ZrVS₄(010) surface (space group Pc, monoclinic), 6.0-Å-thick slab; PBEsol; IP 5.63 eV
Rb₂MgFeH₆ (space group P3̄m1, trigonal); HSE06; formation enthalpy -0.25 eV/atom
MgLaPd2Ge2 (space group P-3m1), (10-10) surface, 15.0 Å film; PBEsol+DMFT; largest long-lived d-shell local moment in the paramagnetic state 0.018 Bohr magnetons; largest instantaneous d-shell magnetic moment 0.708 Bohr magnetons; quasiparticle mass enhancement 1/Z 1.007
YZr4O9 (space group P1), neutral O vacancy (site 2 of 9), 28-atom cell, from the pure elements; MACE-MPA-0 (machine-learned potential); energy of formation 6.46 eV
Ti₆Ru₇Al₁₆ (space group Fm3̄m, cubic), neutral Al-on-Ti antisite (AlTi), relative to the pure elements, supercell of 29 atoms; LAK (remark: doubtful: it includes the strain energy of another functional's geometry); energy of formation -0.59 eV
InGa₃Se₃S, neutral Se-site vacancy (VSe) (next to 1 Ga and 2 In) in a sheet, simulation box of 32 atoms; BLYP (remark: doubtful); E_vac − E_CBM 3.94 eV
CsRb₄Br₅(010) surface (space group Immm, orthorhombic), 10.4-Å-thick slab; r²SCAN; IP 6.04 eV
indium tantalate(001) surface (space group C2/m, monoclinic), 13.2-Å-thick slab; N12; IP 8.25 eV
HfTi₂Al₄(101) surface (space group I4/mmm, tetragonal), 12.4-Å-thick slab; r²SCAN; surface energy per unit area 1.85 J m⁻²
MgPtPdAl(110) surface (space group F4̄3m, cubic), 13.1-Å-thick slab; HISS; WF 4.53 eV
GaAl₃P₂As₂(112̄0) surface (space group P3m1, trigonal), 7.9-Å-thick slab; HSE06; calculated band gap Eg 2.41 eV
FeBi₂F₈(010) surface (space group C2/m, monoclinic), 11.0-Å-thick slab; HSE06; avg. NN distance rNN 2.123 angstrom; z_max − z_min of the slab's atomic positions 9.908 angstrom; minimum interatomic distance 1.978 angstrom
Ga₄Al₄N₇P (space group Cm, monoclinic), neutral Ga-on-Al antisite (GaAl) (site 4 of 4), relative to the pure elements, supercell of 32 atoms; PBEsol; energy of formation 1.71 eV
Pt7Cu5 (space group C2/m); PET-OMat-S (machine-learned potential); minimum optical phonon frequency ω_min at the Γ point (imaginary modes negative) 53.60 1/cm
lutetium oxyselenide(112̄0) surface (space group P3̄m1, trigonal), 5.6-Å-thick slab; r²SCAN; surface energy per unit area 1.30 J m⁻²
Fe₃Pt₂Ni(010) surface (space group C2/m, monoclinic), 7.9-Å-thick slab; r²SCAN; magnetic moment per atom 1.80 μB per atom